Simulation summary

[DFT (PBE)] intermetallic Na₂CdPb [F-43m], (110) face, t_film = 8.0 Å: E_vac − E_F = 3.17 eV